Formula & Symmetry & Case & expt. & Functional & Remark & Result \\
\hline
Ga$_{x}$Mo$_{1-x}$P (x = 0.875) & F-43m & randomly substituted solid solution & - & r²SCAN & - & formation energy per atom -0.39 eV atom⁻¹ \\
Zr3Zn3N & Fd-3m & (110) surface, ending in Zn over 2 Zr & - & r²SCAN & - & vacuum work function 3.59 eV \\
(01-1)-oriented triclinic BOS surface & P1 & O termination above O and 2 B, from the bulk band edges & - & HSE & - & electron affinity (EA) 4.26 eV \\
(011)-oriented orthorhombic Ni$_{5}$Sc$_{6}$ surface & Immm & Sc termination above Ni and Sc & - & r²SCAN & - & tensile surface stress τ averaged over in-plane directions -0.1 N/m \\
2H-tungsten(IV) sulfide & - & N–Ta complex (NS–TaW) & - & HSE & - & net magnetic moment of the defect with charge 0 0 μ_B; net magnetic moment of the defect with charge -1 1 μ_B; net magnetic moment of the defect with charge -2 0 μ_B \\
BaBPO5 & P3221 & N on O's site, site 6c at 0.14 0.32 0.96 & - & r2SCAN with HSE06 band edges & - & 0–0 transition energy for electron capture starting from charge state 0 5.17 eV; structural relaxation energy after a defect of charge 0 captures an electron 1.29 eV; avg. phonon energy (e⁻ capture at q = 0) 98 meV; lower-bound Huang-Rhys factor for capture of an electron by the defect with charge 0 13.2; classical energy barrier to non-radiative electron capture by the defect in charge state 0 2.90 eV; emission peak energy for radiative electron capture in charge state 0 3.88 eV \\
ZrSiO4 & I41/amd & Y on Zr's site next to interstitial H & - & HSE & - & metastable trap level E$_{t}$ − E$_{v}$ (0/-) 6.04 eV; metastable trap depth E$_{c}$ − E$_{t}$ (0/-) 0.41 eV; metastable trap level E$_{t}$ − E$_{v}$ (-/2-) 4.10 eV; metastable trap depth E$_{c}$ − E$_{t}$ (-/2-) 2.35 eV \\
(110)-oriented monoclinic NaMgSO$_{4}$F surface & C2/c & O termination above NaSO, from the bulk band edges & - & HSE & - & electron affinity (EA) 1.48 eV \\
(010)-oriented orthorhombic PdMg$_{2}$Y surface & Cmcm & Y termination above 2 Mg & - & r²SCAN & - & vacuum work function 3.00 eV \\
monoclinic zirconium(IV) oxide & - & C–Mg complex (CO–MgZr) & - & PBE0 & C_O(+6) may not be converged & association energy (($\mathrm{C_{O}}$–$\mathrm{Mg_{Zr}}$)$^{4+}$ from $\mathrm{C_{O}}^{6+}$ + $\mathrm{Mg_{Zr}}^{2-}$, positive means attraction) 3.52 eV \\
(11-20)-oriented rhombohedral Pd$_{4}$Y$_{3}$ surface & R-3 & Pd termination above Y & - & r²SCAN & - & vacuum work function 3.81 eV \\
spinel Sc$_{2}$CdSe$_{4}$ & - & Cd on the Se site (CdSe) & - & r2SCAN+rVV10 with HSE06 band edges & - & trap level E$_{t}$ − E$_{v}$ (2+/+) 1.30 eV; trap depth E$_{c}$ − E$_{t}$ (2+/+) 0.06 eV; trap level E$_{t}$ − E$_{v}$ (+/0) 1.34 eV; trap depth E$_{c}$ − E$_{t}$ (+/0) 0.01 eV \\
NbSbO4 & Pna21 & interstitial O, in the growth that favours it most & - & r2SCAN with HSE06 band edges & further charges may be stable & defect formation energy at mid-gap 1.91 eV \\
monoclinic GaCuTeS & Cc & Te vacancy (VTe) & - & DD-RSH-CAM & further charges may be stable & trap level E$_{t}$ − E$_{v}$ (2+/0) 0.34 eV; trap depth E$_{c}$ − E$_{t}$ (2+/0) 1.65 eV; trap level E$_{t}$ − E$_{v}$ (0/2-) 1.53 eV; trap depth E$_{c}$ − E$_{t}$ (0/2-) 0.46 eV \\
monoclinic Zn$_{2}$GeSiN$_{4}$ & P2$_{1}$ & N vacancy (VN), Wyckoff position 2a (0.44, 0.87, 0.39) & - & r2SCAN with HSE06 band edges & further charges may be stable & trap level E$_{t}$ − E$_{v}$ (3+/+) 0.27 eV; trap depth E$_{c}$ − E$_{t}$ (3+/+) 3.89 eV; trap level E$_{t}$ − E$_{v}$ (+/0) 2.82 eV; trap depth E$_{c}$ − E$_{t}$ (+/0) 1.34 eV; trap level E$_{t}$ − E$_{v}$ (0/-) 3.33 eV; trap depth E$_{c}$ − E$_{t}$ (0/-) 0.83 eV \\
wurtzite GaP & P63mc & (10-10) surface, ending in GaP over GaP & GaP (zinc-blende, F-43m): surface energy 1.9 J/m² ((110) face) & r²SCAN & - & surface energy σ 0.78 J/m^2 \\